| Crystal | Symmetry | System | Functional | Result |
|---|---|---|---|---|
| Ba2Pt6GeAs | R-3m | Pb substituting for As, 1 in 4 | r²SCAN+rVV10 | substitution energy 2.30 eV |
| sodium strontium arsenide (NaSrAs) | F-43m | (1 1 0) face, t_film = 10.1 Å | HISS+SOC | electron affinity 2.37 eV |
| Sb2Se3 | - | sheet | DFT-LDA | electron affinity 4.69 eV |
| Ti-Nb compound TiNb8 | I4/mmm | - | GGA-PBEsol | density of states within about 0.4 eV of the Fermi level 1.458 states/eV per atom |